Simulation summary

GGA-PBEsol gives the (0001) face of ordered Zr0.25Ti0.75 (space group P63/mmc, no. 194) a specific surface energy of 2.0 J m⁻².

r²SCAN predicts that the (010) surface of Ca3Mn2O7 (space group Cmc21) (atoms: as cut, against: InP) has an ionisation potential from a semi-local functional of 6.97 eV and an electron affinity (semilocal DFT) of 5.52 eV.

DD-r2SCANH with spin-orbit coupling predicts that Cu2CdSiSeS3 (space group Cm) has a DD-r2SCANH minimum direct gap minus fundamental gap of 0.00 eV.

r²SCAN predicts that the (114) face of Nb7W (space group I4/mmm, no. 139) (remark: on (114), nearest to Nb, at a higher saddle than the lowest, with the bond at 1.07 Å) has an E_TS for H2O dissociation in r2SCAN of -0.527 eV.

r²SCAN predicts that antiperovskite AlCCe3 has a maximum atomic magnetic moment μ_max of 0.68 Bohr magnetons, a saturation magnetic polarisation J_s of 0.23 T, an unsigned degree of spin polarisation at E_F of 39 % and an energy of the lowest non-ferromagnetic order relative to the ferromagnetic state of 17 meV per magnetic atom.

r2SCAN+rVV10 gives N4Sc3Ta (space group P63/mmc, no. 194) an incompressibility of 257 GPa.

r²SCAN predicts that the (131) surface of Zr2HgIn3 (space group Cmmm) has a specific surface energy of 1.1 J m⁻².

r²SCAN gives the (10-12) face of CuO2Ti4 (space group P-3m1, no. 164) an electron work function of 3.5 eV.

r²SCAN predicts that a neutral Y vacancy in YZrCo6 (space group R3m) (Y-rich) has an E_f of 1.5 eV.

a hydrogen-like model (on r2SCAN's band mass) gives the point defect H_{i} in Ba6Ge2O (space group P21/c, no. 14) (remark: a hydrogen-like estimate) an E_C − E_D of 0.01 eV and an ionization energy of the deepest defect level, measured from the nearer band edge of 0.01 eV.

RPBE gives the (001) face of Cd2Mn5Si (space group I4/mmm, no. 139) an E_ad of H using RPBE of -0.41 eV, an E_ad of N using RPBE of -1.70 eV and a hydrogen adsorption energy minus nitrogen adsorption energy calculated with the RPBE functional of 1.283 eV.

r²SCAN gives gadolinium ditelluride (space group P4/nmm, no. 129) (remark: the magnetic order is undecided) a maximum atomic magnetic moment μ_max of 7.05 Bohr magnetons, a saturation magnetic polarisation J_s of 0.00 T, an unsigned degree of spin polarisation at E_F of 0.00 % and an energy of the lowest non-ferromagnetic order relative to the ferromagnetic state of -3 meV per magnetic atom.